DFT results

Calculations on the reaction O(surface) + 1/2 S2(g) → S(surface) + 1/2 O2(g) on initially bare rutile GeO2(110), after replacing 8.4 O per nm² by S (1.07 nm² cell) with rev-vdW-DF2//r2SCAN+rVV10 (remark: not checked against measurements; a rebuilt layer, which a real surface needn't reach; sensitive to the slab's thickness) yield an average reaction energy from zero to this coverage of 1.72 eV.